{"compound": "PdRb2P2", "space_group": "Cmcm", "system": "(100) surface, 6.5 Å film", "method": "HSE06 hybrid DFT", "VBM depth below vacuum [eV]": 1.77}
{"compound": "MgNaRbO2", "space_group": "C2/c", "system": "(001) surface, 4.6 Å film", "method": "r2SCAN+D3(BJ)", "VBM depth below vacuum [eV]": 3.44}
{"compound": "Pb3SnS2Se2", "space_group": "P4/mmm", "system": "(110) surface, 6.0 Å film", "method": "HSE06 hybrid DFT", "VBM depth below vacuum [eV]": 4.68}
{"compound": "Ga3PAs2", "space_group": "Cc", "system": "(010) surface, 11.8 Å film", "method": "DFT (PBEsol)", "VBM depth below vacuum [eV]": 5.01}
{"compound": "GaInSb2", "space_group": "Pmc2_1", "system": "(010) surface, 7.7 Å film", "method": "HISS", "VBM depth below vacuum [eV]": 5.03}
{"compound": "GaInAsSb", "space_group": "P3m1", "system": "(11-20) surface, 4.3 Å film", "method": "HSE06 hybrid DFT", "VBM depth below vacuum [eV]": 5.61}
{"compound": "AsS2", "system": "neutral sulfur vacancy (V_{S}) (next to 1 S) in a sheet, 30-atom cell", "method": "DFT (PBEsol)", "VBM depth below vacuum [eV]": 5.44}
{"compound": "Ti2N2S", "space_group": "Cmc2_1", "system": "(010) surface, 11.8 Å film", "method": "r2SCAN meta-GGA", "VBM depth below vacuum [eV]": 5.85}